r²SCAN gives Hf₂TiCN₂ (Imm2, No. 44) a DOS within ~0.4 eV of EF of 0.295 states/eV per atom.
GGA-PBEsol gives Na at the Hf position (NaHf) in HfNb₂CN₂ (P3̄m1, No. 164) (1 in 4) a DOS within ~0.4 eV of EF of 0.280 states/eV per atom.
WC predicts that Zr at the Sr position (ZrSr) in B2 SrCd (6.25% Zr) has a DOS within ~0.4 eV of EF of 0.686 states/eV per atom.
GGA-PBEsol predicts that Sb at the Si position (SbSi) in LaRu₃Si₂ (P6/mmm, No. 191) (16.7% Sb) has a DOS within ~0.4 eV of EF of 0.736 states/eV per atom.
r²SCAN predicts that neutral Sb on the Ga site (SbGa) in GaBSb₂ (R3m, No. 160) (28-atom cell) (remark: doubtful: the average over energy may be far from the value at the Fermi level itself, and can even change the other way) has a DOS within ~0.4 eV of EF of 0.110 states/eV per atom.
GGA-PBE gives Sb at the Sn position (SbSn) in Nb₂CSn MAX phase (12.5% Sb) a DOS within ~0.4 eV of EF of 0.485 states/eV per atom.
GGA-PBEsol predicts that NbWTi₂O₈ (Cmmm, No. 65) has a DOS within ~0.4 eV of EF of 0.496 states/eV per atom.
GGA-PBEsol gives Mn substituting for Fe (4-fold site) in Fe5B2Si (I4/mcm) (10% Mn) a DOS within ~0.4 eV of EF of 0.939 states/eV per atom, a spin polarization near the Fermi level of -27.53 %, a total spin magnetic moment of the cell of 13.83 μ_B and a maximum local spin moment of 1.745 μ_B.
GGA-PBE gives Nb₃VC₂N₂ (P6̄m2, No. 187) a DOS within ~0.4 eV of EF of 0.477 states/eV per atom.
PBE+D3(BJ) gives neutral S on the W site (SW) (site 2 of 2) in TaW₂MoS₈ (P3m1, No. 156) (36-atom cell) a DOS within ~0.4 eV of EF of 0.240 states/eV per atom.
r²SCAN gives the neutral Se vacancy (VSe) (13-fold site) in a sheet of SrHfSe₆ (32-atom cell) (remark: doubtful) a DOS within ~0.4 eV of EF of 0.257 states/eV per atom.
r²SCAN gives rock-salt TiN (Fm-3m) a DOS within ~0.4 eV of EF of 0.413 states/eV per atom.
r²SCAN gives YNi2B2C (I4/mmm) a DOS within ~0.4 eV of EF of 0.393 states/eV per atom.
r²SCAN gives As substituting for S in 1T-LiTiS2 (P-3m1) (25% As) a DOS within ~0.4 eV of EF of 0.416 states/eV per atom.
GGA-PBE predicts that W at the Mo position (WMo) (site 3 of 4) in Ta₂NbMo₄ (Fmm2, No. 42) (25% W) has a DOS within ~0.4 eV of EF of 0.656 states/eV per atom.
LDA gives Al at the Ni position (AlNi) in NiCuSb₂ (P3̄m1, No. 164) (16.7% Al) a DOS within ~0.4 eV of EF of 0.408 states/eV per atom.